{"formula": "Nd-Cu-Al compound NdCuAl3", "sg": "I4mm", "xc": "r²SCAN", "net magnetization [μB/atom]": 0.65}
{"formula": "sodium lithium tantalum sulfide NaLiTa2S4", "sg": "P-3m1", "xc": "mBEEF", "mh* (harmonic average over directions) [m0]": 0.619}
{"formula": "barium scandium bismuth oxide Ba3ScBi2O9", "sg": "P-3m1", "case": "neutral Sc_Ba defect (site 2 of 2), relative to the pure elements, supercell of 30 atoms", "xc": "PET-OMAD-S (machine-learned potential)", "defect formation enthalpy ΔHf [eV]": 0.48}
{"formula": "rocksalt chromium mononitride", "case": "Mg_Cr defect, 1-in-16 replacement", "xc": "HISS", "remark": "not the ground state; doubtful", "net spin magnetisation per cell [μB]": 44}
{"formula": "Sc10Sn3Sb3", "sg": "P31m", "xc": "GGA-PBEsol", "electronic density of states near the Fermi level (within about 0.4 eV) [states/eV per atom]": 0.823}
{"formula": "Au-Zn-In compound Au4Zn3In", "sg": "P4/mmm", "case": "neutral Zn_Au defect, relative to the pure elements, supercell of 32 atoms", "xc": "r²SCAN", "defect formation enthalpy ΔHf [eV]": 0.36}
{"formula": "LaTe2S", "sg": "Cmcm", "xc": "optB88-vdW", "electronic density of states near the Fermi level (within about 0.2 eV) [states/eV per atom]": 0.177}
{"formula": "Pb6SSe3Te2", "sg": "P4mm", "case": "neutral S-on-Se antisite (site 3 of 3), 24-atom cell, from the pure elements", "xc": "r²SCAN", "defect formation enthalpy ΔHf [eV]": 0.10}
{"formula": "Mg-Y-Sc compound Mg3YSc3", "sg": "P6_3/m", "case": "(0001) slab, 5.2 Å thin film", "xc": "HSE", "WF [eV]": 3.59}
{"formula": "CdIrAl2", "sg": "Cmcm", "xc": "GGA-PBEsol", "formation energy from the elements [eV/atom]": -0.41}
{"formula": "GaAlNP", "sg": "Pmn21", "case": "neutral N interstitial, 32-atom cell, from the pure elements", "xc": "r²SCAN", "remark": "doubtful: it includes the strain energy of another functional's geometry", "defect formation enthalpy ΔHf [eV]": 0.68}
{"formula": "Y4Ge2N(001) surface", "sg": "I4/mmm", "case": "15.1 Å thin film", "xc": "HSE", "WF [eV]": 2.63}
{"formula": "Nb3SiN(110) surface", "sg": "Cmcm", "case": "9.4 Å thin film", "xc": "r²SCAN", "average nearest-neighbor distance ⟨dNN⟩ [Å]": 2.197, "distance between the top and bottom atomic planes of the slab [Å]": 8.426, "shortest interatomic distance d_min [Å]": 2.039}
{"formula": "Ti-Nb-Al compound Ti3Nb2Al2", "sg": "R-3m", "case": "(0001) slab, 6.7 Å thin film", "xc": "DFT-LDA", "surface formation energy [J/m2]": 2.65}
{"formula": "T′-lanthanum cuprate", "sg": "I4/mmm", "case": "Na_La defect, 1-in-10 replacement", "xc": "PBEsol+DMFT", "maximum long-time d-shell magnetic moment in the paramagnetic phase [μB]": 0.018, "instantaneous d-shell moment (maximum over sites) [μB]": 0.422}
{"formula": "Co3Se4", "sg": "I41/amd", "case": "Sb substituting for Se, 1 in 16", "xc": "r2SCAN+SOC", "electronic density of states near the Fermi level (within about 0.4 eV) [states/eV per atom]": 0.730}
{"formula": "cesium copper sulfide CsCuS", "sg": "Cmcm", "case": "neutral V_Cu defect, calculated in a cell of 36 atoms", "xc": "GGA-PBEsol", "remark": "doubtful: the moment doesn't fit the electron count, so bands are partly filled on this k-mesh", "net spin magnetisation per cell [μB]": 0.888, "highest spin magnetic moment among all atomic sites [μB]": 0.078}
{"formula": "lanthanum ruthenium phosphide LaRu2P2", "sg": "I4/mmm", "case": "(101) slab, 11.3 Å thin film", "xc": "r²SCAN", "electronic density of states near the Fermi level (within about 0.2 eV) [states/eV per atom]": 0.679}
{"formula": "Ti-Co-Al compound Ti2CoAl", "sg": "I4/mmm", "case": "neutral V_Al defect, relative to the pure elements, supercell of 32 atoms", "xc": "GGA-PBEsol", "defect formation enthalpy ΔHf [eV]": 3.61}
{"formula": "tetragonal barium tungstate", "case": "Na_Ba defect, 1-in-8 replacement", "xc": "optB88-vdW", "net spin magnetisation per cell [μB]": 0.974, "highest spin magnetic moment among all atomic sites [μB]": 0.064}
{"formula": "tantalum vanadium telluride TaV3Te8", "sg": "P-6m2", "case": "neutral vanadium-on-Te antisite defect (site 2 of 4), relative to the pure elements, supercell of 36 atoms", "xc": "rVV10", "defect formation enthalpy ΔHf [eV]": 2.89}
{"formula": "Mg-Rh-Cu compound Mg3Rh2Cu", "sg": "P4/mmm", "xc": "GGA-PBEsol", "bulk modulus K [GPa]": 108}
{"formula": "indium(III) arsenate (InAsO4)", "sg": "I4_1/amd", "xc": "MACE-MPA-0+D3(BJ) (machine-learned potential)", "isotropic shear modulus μ (Hill approximation) [GPa]": 49.01, "VRH Young's modulus [GPa]": 131.1, "C11 [GPa]": 192.5, "C12 [GPa]": 59.49, "C13 [GPa]": 112.8, "C33 [GPa]": 337.4}
{"formula": "Ti5Ge3O", "sg": "P6_3/mcm", "case": "Zr_Ti defect (8-fold site), 1-in-20 replacement", "xc": "mBEEF", "electronic density of states near the Fermi level (within about 0.4 eV) [states/eV per atom]": 0.546}